r²SCAN run on rhombohedral PaPu2Zn6 [R-3m] finished: plasma energy = 2.96 eV, rms band velocity at the Fermi level = 3.91 ×10⁵ m/s, figure of merit ρ0λ = 24.4 ×10⁻¹⁶ Ω m², lowest free-carrier plasma energy = 2.49 eV, maximum plasma frequency = 3.72 eV, resistivity × MFP along the best axis = 14.8 ×10⁻¹⁶ Ω m²
r2SCAN+rVV10 run on orthorhombic Sr2ScGeSe5 [Cmc2_1] finished: shear modulus of elasticity = 25.0 GPa, Young's modulus = 63.3 GPa, Poisson coefficient = 0.26, volumetric mass density = 4.86 g/cm^3, inverse volume compressibility = 43.3 GPa, elastic anisotropy index Aᵁ = 0.49
r²SCAN run on rhombohedral Ca3NiCu2Al6 [R-3m] finished: product of resistivity and electron mean free path along the least favourable axis = 21.7 ×10⁻¹⁶ Ω m²
r²SCAN run on monoclinic Cu2Ag5Au4 [P2/m] finished: Cu 3d contribution to N(EF) in states per eV per Cu atom = 0.087, Ag 4d contribution to N(EF) in states per eV per Ag atom = 0.037, Au 5d contribution to N(EF) in states per eV per Au atom = 0.077
r2SCAN+rVV10 run on tetragonal Ca2EuAsCl3 [P4/mmm] finished: shortest Ca–As distance = 2.88 angstrom, shortest Ca–Cl distance = 2.88 angstrom, shortest Eu–Cl distance = 2.88 angstrom
r²SCAN run on Bi2OF4 [C2/c] finished: computed band gap Eg = 4.88 eV
r²SCAN run on tetragonal Ca2InGaN2 [P4mm] finished: shear modulus of elasticity = 54.1 GPa, Young's modulus = 133 GPa, Poisson coefficient = 0.23, volumetric mass density = 4.76 g/cm^3, inverse volume compressibility = 79.3 GPa, elastic anisotropy index Aᵁ = 0.20
r²SCAN run on tetragonal Hf4NiCu [P4/mmm] finished: volume scaling exponent of the magnetic moment = 10.9, inverse volume compressibility = 131 GPa
r2SCAN+rVV10 run on Sn4BiSbTe2 [P2/m] finished: average QTAIM atomic volume of Sn = 26.0 Å3, average QTAIM atomic volume of Bi = 33.7 Å3, average QTAIM atomic volume of Sb = 33.0 Å3, average QTAIM atomic volume of Te = 35.8 Å3
r²SCAN run on monoclinic NdTaO4 [C2/c] finished: VB1–VB2 splitting = 0.16 eV
r²SCAN run on Cu2AsTeSe2 [Cmc21] finished: average interband dielectric loss factor ε″ over the 800–2500 nm band = 9.7
r2SCAN shifted to the HSE06 gap run on β-CeZnPO finished: long-wavelength refractive index = 2.73, ion-clamped dielectric constant = 7.46, index of refraction at 589 nm = 3.57, Δn (long-wavelength limit) = 0.004, birefringence at a wavelength of 589 nm = 0.508, threshold energy for direct absorption of 1 per micrometer = 2.09 eV